First-principles data

Crystal, Symmetry, Case, Method, Remark, Electron effective mass m* [m_e]
BiTa₃O₁₀, Pmm2, -, "r²SCAN, without spin-orbit coupling, over all directions", -, 0.79
InSbS₃, Pnma, carriers: electrons, "HSE06 with spin-orbit coupling where it matters, over all directions", -, 0.47
GaAl₂As₃, P6₃mc, -, "HSE06 with spin-orbit coupling where it matters, over all directions", -, 0.13
SrGd₂O₄, Pnma, -, HSE06 with spin-orbit coupling where it matters, without spin-orbit coupling, 0.86
Sc₂Al₄C₃O₃, P6̄m2, -, "HSE06 with spin-orbit coupling where it matters, over all directions", -, 0.56
NH₄AlGeO₄, Pna2₁, -, "r²SCAN, without spin-orbit coupling, over all directions", -, 0.47
Pb12Bi2Se15, R-3m, -, "HSE06 with spin-orbit coupling where it matters, over all directions", -, 0.50
RbNaNb2Se4, P63/mmc, carriers: electrons, "HSE06 with spin-orbit coupling where it matters, over all directions", -, 0.77